Q: What does ωB97M-V//ωB97X-D3(BJ) give for the gas-phase reaction Hf(CH3O)3Cp + cyclo[CH2SiH2CH2SiH2] → Hf(CH2SiH2CH2SiH2OCH3)(CH3O)2Cp (second reactant: a molecular model of a carbosilane ring of two Si; surface modeled: a low-k organosilicate) (remark: not checked against measurements; the new group bends back onto the metal, which a surface may not allow; the bond is only partly broken in the product)?
A: The molar reaction enthalpy Δ_rH at T = 298 K is -67.9 kJ mol⁻¹, the Gibbs free energy of the products relative to the reactants at 100 °C and 1 bar is 23.4 kJ mol⁻¹, the Gibbs free energy of the products relative to the reactants at 200 °C and 1 bar is 45.9 kJ mol⁻¹, the Gibbs free energy of the products relative to the reactants at 300 °C and 1 bar is 68.0 kJ mol⁻¹ and the Gibbs free energy of the products relative to the reactants at 400 °C and 1 bar is 89.6 kJ mol⁻¹.